Simulation summary

| formula | space group | system | theory | remark | ionization potential (IP) [eV] |
|---|---|---|---|---|---|
| Cd₂As₂O₇ | - | slab model of the (110) surface, about 11 Å thick, with S for the outermost O | PBEsol+D3(BJ) | - | 6.72 |
| Ga₄CdAs₄S | R3m, #160 | (11-20) surface, 4.0 Å film | r²SCAN | - | 5.58 |
| In₄As₃Sb | P3m1, #156 | (11-20) surface, 11.1 Å film | HSE06 | - | 5.15 |
| HfMgN₂ | I-42d, #122 | (110) surface, 5.1 Å film | PBE | - | 3.86 |
| AlSc₂N₃ | I4/mmm, #139 | (001) surface, 6.5 Å film | PBEsol | - | 3.02 |
| GaInS₂ | R3m, #160 | ultrathin sheet, 2 layers | PBE+D3(BJ) | doubtful | 6.34 |
| InGaAl2P4 | Cm | (010) surface, 3.9 Å film | PBE | - | 5.77 |
| Cd₅SeTe₄ | R3m, #160 | (010) surface, 4.5 Å film | LDA | - | 5.61 |